DFT results

The neutral N vacancy (VN) in B5Ca14N15Na (P4/m) was studied in r2SCAN, where its total magnetic moment difference (cell with one vacancy minus perfect cell) equals -0.89 μB.
Within r²SCAN+rVV10, K6Ba6In5AlP12 (P2/c) is found to have a magnetization M of 0.00 Bohr magnetons per atom.